compound, symmetry, case, method, remark, result
BeSnAsP, Cc, -, "AMSET without the carriers' screening of phonons (r2SCAN's bands fitted to HSE06's, with spin-orbit coupling)", -, "electron mobility at 900 K (AMSET) 71 cm²/Vs; n-type PF_max at 900 K calculated with AMSET 59.4 μW/(cm K²); Seebeck coefficient calculated with AMSET at 900 K and an electron concentration of 10¹⁹ cm⁻³ -421 μV K⁻¹; peak n-type ZT at 900 K with an assumed lattice thermal conductivity 1.62; μ_e (AMSET, 900 K, second-best axis) 100 cm²/Vs; intrinsic electron–polar-phonon scattering rate at 900 K 50.1 per ps"
WMn3B4, Cmc21, -, DFT-r2SCAN, -, maximum local magnetic moment 2.53 Bohr magnetons; magnetization 1.16 T; magnitude of the spin polarization at the Fermi level 33 %; FM stabilisation energy against the most favourable competing order 37 meV per magnetic atom
SrAc2MoO6, P2_1/c, -, DFT-r2SCAN, -, calculated VBM–CBM gap 0.5 eV
Zn2SnP2Te, I-4m2, -, r2SCAN+rVV10, -, modulus of rigidity (G) 36 GPa; elastic modulus 91 GPa
Sc2HfC2, P-3m1, -, r2SCAN+D4, -, crystallographic density D_x 6.25 g/cc; energy above the convex hull of competing phases -16 meV/atom; electronic DOS g(E_F) 0.25 per eV per atom
TiMoC2, P2_1/c, -, DFT-r2SCAN, -, ΔE_f -0.5 eV atom⁻¹
ZnBe3Se4, I-42m, carriers: holes, "full matrix elements in PBEsol, on HSE06's bands", -, hole mobility calculated with full matrix elements 140 cm²/Vs
ScTa2CN2, R-3m, -, revTPSS, -, total magnetic moment per atom 0.0 Bohr magnetons per atom
LiHoMgWN4, Pna2_1, -, DFT-r2SCAN, 4f moments left out, total magnetic moment per atom 0.0 Bohr magnetons per atom
Zn2TiGeN4, Pc, -, DFT-r2SCAN, -, high-frequency dielectric constant ε_∞ (r2SCAN) 6.36
LiBe6, R-3, -, DFT-r2SCAN, -, bulk modulus B_0 98 GPa
InSb2S4I, C2/m, -, r2SCAN+rVV10, -, bulk modulus B_0 33 GPa